Formula; Space group; System; Theory; Mean nearest-neighbor separation [Å]; Thickness between the outermost atoms [Å]; Average interlayer distance d [Å]
ordered Si1.5Ge0.5CO2; C2, no. 5; nanosheet, 2-layer-thick film; r2SCAN+D3(BJ); 1.717; 10.02; 6.134